DFT results

ScAl5N6 (space group P31m) | DFT (r2SCAN) (remark: doubtful) | directionally averaged hole effective mass (harmonic mean): 1.214 mₑ